Computed values

With DFT (r2SCAN), we obtain for ScMg2BiO6 (space group No. 146) (for T = 600 K) a 50% thermal conductivity accumulation frequency of 63 cm⁻¹ and a 90% thermal conductivity accumulation frequency of 126 cm⁻¹.
Calculations on PbO (space group No. 62) (for T = 300 K) with r²SCAN+rVV10 yield a 50% thermal conductivity accumulation frequency of 44 cm⁻¹ and a 90% thermal conductivity accumulation frequency of 210 cm⁻¹.